{"compound": "SiO2/Si0.75Ge0.25(001) system with the in-plane lattice parameter fixed to that of Si", "system": "Ge atom (bonded to 3 Si at 2.38 to 2.39 Å and 1 Ge at 2.42 Å; 3.7 Å from the defect's centre; 4.8 Å into the Si0.75Ge0.25 from the interface) at a Si vacancy (charge -1; spin moment 1 μB; 4.8 Å into the Si0.75Ge0.25 from the interface) in a stack", "method": "HSE06 ΔSCF", "remark": "atoms' shifts narrowly missed their lab check; one small model of the interface; the alloy is an ordered stand-in; the mean of any spin-split line", "Ge 2p XPS peak shift towards higher binding energy from the mean peak position inside defect-free Si0.75Ge0.25 [eV]": -0.50}
{"compound": "zinc blende Si0.5Ge0.5", "system": "(Va(Si) + H(i)) complex, an ordered alloy, charge +1, atom: Ge with 1 H at 1.54 Å and 3 Si at 2.39 Å, 1.5 Å from the defect", "method": "PBEsol ΔSCF on r2SCAN geometries", "remark": "such values missed their lab check; one k-point can split like atoms by about 0.3 eV", "EB(Ge 2p) − EB(Ge 2p, perfect crystal) [eV]": 0.03}